rhombohedral Na2Pb(BO3)2 [R-3, rhombohedral] | r2SCAN | hole mass (in the ab plane) 3.6 m_e | hole mass (along c) 15 m_e
tetragonal CsK2Au3 [P4/mmm, tetragonal] | r2SCAN | hole mass (in the ab plane) 0.18 m_e | hole mass (along c) 0.15 m_e
monoclinic Ca4PCl5 [C2/m, monoclinic] | r²SCAN+rVV10 | hole mass (along b) 0.37 m_e | hole mass (at 3° from c) 5.6 m_e | hole mass (at 3° from the normal to the bc plane) 29 m_e
GdCl2 [R3m] | r²SCAN+rVV10 | hole mass (in the ab plane) 0.52 m_e | hole mass (along c) 1.1 m_e
monoclinic Li5TcO6 [C2/m, monoclinic] | r2SCAN | hole mass (along b) 2.2 m_e | hole mass (at 10° from the normal to the ab plane) 2.4 m_e | hole mass (at 10° from a) 4.1 m_e
Sr4ZrN4 [P-1] | r2SCAN | hole mass (at 11° from [110]) 1.7 m_e | hole mass (at 9° from [1−10]) 2.0 m_e | hole mass (at 7° from c) 3.7 m_e
triclinic Mg2Cr2O7 [P-1, triclinic] | r²SCAN+U | hole mass (at 7° from [110]) 4.9 m_e | hole mass (at 13° from [1−10]) 21 m_e
FrGdMo2O8 [P-3m1] | r²SCAN+U | hole mass (in the ab plane) 11 m_e | hole mass (along c) 4.5 m_e